First-principles data

We ran r²SCAN with HSE06 band edges on a Sc atom occupying an Al lattice site (ScAl) in α-Al2O3 and found that its acceptor level (0/-) above Ev is 7.78 eV and its acceptor level (0/-) below Ec is 0.31 eV.
When a Cr atom occupying a Mg lattice site (CrMg) in Mg2SeTe (No. 8) (2a site at x = 0.23, y = 0, z = 0.74, growth conditions giving the lowest defect formation energy) is calculated with r²SCAN+rVV10 with HSE06 band edges, the defect formation energy with EF halfway between the VBM and CBM is 1.00 eV.
When the (100) Ge2Sb2TaTi surface (No. 99) (top layer TaGeSb, then TiGeSb) is calculated with r2SCAN, the electron work function is 4.44 eV.
We ran HSE06 on a random substitutional alloy of (Sb0.625Y0.375)2S3 (No. 62) and found that its calculated bandgap is 2.23 eV.
We ran r²SCAN+rVV10 on the (201) surface of C16H12CoN6S2 (C2/c) (ending in H over S (out of C2HNS), H (out of C2HNS), C (out of CH), C2H, H (out of CHN), half a plane of H2N2, CN (out of CHN), C, H (out of CH), C, H, C2NS (out of C2HNS), Co, C2HN (out of C2HNS) and C, from the bulk band edges) and found that its IP is 5.01 eV.
We ran r2SCAN on the (01-11) Mg3O11Ta6 surface (No. 164) (top layer half a layer of Mg, then Ta4O5, from the bulk band edges) and found that its IP is 4.03 eV.
We ran r²SCAN+rVV10 with HSE06 band edges on a Cl atom occupying a S lattice site (ClS) in NbS4 (No. 15) (Wyckoff site 8f, x = 0.01, y = 0.15, z = 0.02, optimal growth conditions for forming this defect) (remark: further charges may be stable) and found that its defect formation energy ΔHD,q (q = 0, EF = EV) is 1.21 eV and its defect formation energy ΔHD,q (q = -1, EF = EV) is 1.46 eV.
We ran r2SCAN on the (100) surface of FeZn13 (C2/m) (ending in Zn over 2 Zn) and found that its out-of-plane displacement of outer zinc atoms (positive away from the slab centre) is -0.32 Å.
When a neutral vacant W site (VW) in Ru3W (No. 187) (W-rich chemical potentials) is calculated with r2SCAN, the defect formation energy without geometry optimisation is 2.51 eV and the change in total magnetic moment is 0.0 Bohr magnetons.
We ran RPA+ on r²SCAN's orbitals on Ni_i diffusion in TeZn (neutral) (remark: this method missed its lab check) and found that its migration barrier in all three dimensions is 0.40 eV.
When an Al atom occupying a Ti lattice site (AlTi) in CsNaO3Ti (No. 63) is calculated with r²SCAN with HSE06 band edges, the free-to-bound emission linewidth at 300 K (electron capture in charge state 0) is 0.56 eV.
When interstitial K in KCuS (Pnma) (in the growth that favours it most) is calculated with r²SCAN+rVV10 with HSE06 band edges, the defect formation energy ΔHD,q (q = +1, EF = EV) is -0.53 eV and the defect formation energy ΔHD,q (q = 0, EF = EV) is 2.21 eV.